AlHfVO6 in P21/c; r2SCAN; net moment 0.0 μB/atom
ZrNb3Fe4Sb4 in P-43m; r2SCAN; volume 18 Å³/atom
HfTaMoSe6 in P3; r²SCAN+rVV10 (remark: the magnetic order is undecided); net moment 0.0 μB/atom
TiB2C2 in Pnnm; r2SCAN; energy of formation 0.2 eV/atom
ScFe4Si2(121) surface in Pnnm; r2SCAN; work function 4.2 eV
FePtGa in P63/mmc; r2SCAN; largest atomic moment 3.16 μB; magnetisation 0.85 T; size of the spin polarisation at Fermi level 47 %; lead of parallel spins over the best other order 39 meV per magnetic atom
Ru2OBr2Cl4(101) surface in Cm; r²SCAN+rVV10; surface energy 0.2 J/m2
NaSbN2(102) surface in I-42d; r2SCAN; surface energy 1.6 J/m2